DFT results

Compound  Symmetry  System  Theory  Remark  Electron effective mass m* [m_0]  experimental value
ZnTe  F-43m  at 1 GPa  DFT (PBEsol)  -  0.09  ZnTe (cubic, F-43m) at ambient pressure: electron mass 0.122 m_e
tetragonal AlB2N3  I-4m2  +1% (100) biaxial strain  DFT (PBEsol)  -  0.43  -
trigonal GaBP2  P3m1  -  DFT (PBEsol)  doubtful: the gap is so narrow that the bands may be inverted  0.32  -
wurtzite BP  -  +2.4% (11-20) biaxial strain  PBE+rVV10L  doubtful  0.36  unstrained BP (zincblende, F-43m): electron mass 0.67 m_e (300 K)
hexagonal ordered Mg0.5Zn0.5Se  P63mc  -  LDA+U  -  0.13  -
trigonal ordered AlP0.5Sb0.5  P3m1  at 2 GPa  r2SCAN+D4  -  0.19  -
rhombohedral GeC  R-3m  -  optB86b-vdW  -  0.31  -
K5Na3S4  P-43m  -  r2SCAN+D4  -  0.35  -
rhombohedral CaCdC2O6  R-3  lattice parameters set to CaMgC2O6 values  DFT (r2SCAN)  -  1.03  -
wurtzite ZnO  -  +2.25% biaxial (0001) strain at constant perpendicular cell length  DFT (PBE)  -  0.12  unstrained ZnO (P63mc): electron mass 0.28 m_e (density-of-states)
hexagonal Li3P  -  +0.5% (11-20) biaxial strain  DFT (PBE)  -  0.30  -
cuprite (Cu2O)  -  -1.5% biaxial (001) strain at constant perpendicular cell length  LDA (VWN)  -  0.96  unstrained Cu2O (cuprite, Pn-3m): electron mass 0.99 m_e (polaron mass, uncorrected)
rock-salt KCl  Fm-3m  at 2 GPa  DFT (PBEsol)  -  0.42  KCl (rock salt, Fm-3m) at ambient pressure: electron mass 0.92 m_e (polaron mass)
tetragonal Na2HgS2  I4/mmm  -  PBEsol+D3  -  0.34  -
sphalerite (ZnS)  -  -  rSCAN  -  0.20  electron mass 0.34 m_e (cubic)
ferroelectric LiNbO3  R3c  -  GLLB-SC  doubtful  1.28  -
vacancy-ordered double perovskite Cs2TeCl6  -  -  DFT (PBEsol)  -  0.61  -
cubic BAs  F-43m  +1.2% biaxial strain in the (111) plane  WC  -  0.30  -
cubic HfPtSi  F-43m  -  vdW-DF-cx  -  1.03  -
BN  F-43m  -1% biaxial strain in the (110) plane  DFT (PBE)  -  0.39  -
B1 NaI  -  at 1 GPa  DFT (r2SCAN)  -  0.28  -
rhombohedral MgSiO3  R-3c  -  DFT (r2SCAN)  -  0.39  -
delafossite AgInO2  R-3m  -  DFT (PBE)  doubtful: the gap is so narrow that the bands may be inverted  0.27  -
monoclinic ZrO2  P21/c  -  TASK  -  1.48  -